tetragonal O6PtSiSr2 [I4/m]
functional: WC
energy of formation: -2.30 eV per atom

rhombohedral OScSi [R-3m]
functional: LDA
energy of formation: -2.32 eV per atom

orthorhombic GaSe2Y3 [Immm]
functional: optB86b-vdW
computed band gap: 0.00 eV

cubic Cu3Ti [Pm-3m]
functional: r2SCAN
shear modulus (Hill average): 26.95 GPa
Young's modulus (Hill average): 75.95 GPa
Poisson's ratio (Hill average): 0.409

tetragonal GaLaO4Sr [I4mm], in the SrLaAlO4 lattice
functional: r2SCAN
static permittivity: 20.7
observed: unstrained GaLaO4Sr (tetragonal, I4/mmm): static permittivity = 22 (approximate)

orthorhombic CoScZn [Imma], biaxially strained by +2% in the (100) plane
functional: MS-B86bl
density of states within about 0.2 eV of the Fermi level: 0.592 states/eV per atom

Hf4InC2Sb [P-6m2], at 2.5 GPa
functional: PBEsol
volume: 16.8 Å³ per atom

cubic IrW3 [Pm-3n]
functional: PBEsol
volume: 15.4 Å³ per atom

monoclinic Ca2O8SnTi2 [C2/m], uniaxial strain ∥ [001]: -1.5%
functional: r2SCAN
remark: doubtful
hole mass (harmonic mean over directions): 2.495 m_e

monoclinic Cs2Se5 [C2/m], in the Cs2Te5 lattice
functional: HSE06
computed smallest direct gap: 1.278 eV

tetragonal LaVO4 [I41/amd], +2% uniaxial strain along [100]
functional: HSE06
computed smallest direct gap: 4.591 eV

trigonal Hf2S4SnTe2 [P3m1], biaxially strained by -0.8% in the (0001) plane
functional: rev-vdW-DF2
volume: 25.1 Å³ per atom

monoclinic Hf3O11Sr4Ti [Pm]
functional: HSE06
remark: doubtful
computed smallest direct gap: 1.073 eV

Ti2Cd [P63/mmc]
functional: HSE06
bulk modulus: 103 GPa

Ti5Hf [Amm2]
functional: PBEsol
density of states within about 0.2 eV of the Fermi level: 1.154 states/eV per atom

orthorhombic GeSi3W2 [Amm2]
functional: PBEsol
density of states within about 0.2 eV of the Fermi level: 0.333 states/eV per atom

CH6N3O4Re [P-1], at 2 GPa
functional: r²SCAN+D3(BJ)
change in volume: -7.526 %

monoclinic Ge2SSeTe2 [P2], in the Sn2SSeTe2 lattice
functional: B1WC
computed smallest direct gap: 1.230 eV
median energy of the optical transitions: 2.610 eV

hexagonal AsPdYb [P-62m]
functional: HSE06
remark: 4f levels left out
computed band gap: 0.00 eV

monoclinic Ni3PdTe8 [C2/m]
functional: PBEsol
volume: 22.3 Å³ per atom

orthorhombic AlBaInPo4 [I222]
functional: HSE06
computed band gap: 1.23 eV

monoclinic CoFe6Ni5 [P2/m]
functional: PET-OMat-S (machine-learned potential)
remark: without LO-TO splitting
top optical phonon: 284 cm⁻¹

α-PbO2-type GeO2 [Pbcn], biaxially strained by -1% in the (010) plane
functional: MS-B86bl
computed smallest direct gap: 2.228 eV
observed: unstrained GeO2 (rutile, P42/mnm): optical gap = 5.35 eV (direct-allowed transition)

tetragonal Fe4RhTi5 [P4/mmm]
functional: r²SCAN+rVV10
remark: doubtful
energy of formation: -0.37 eV per atom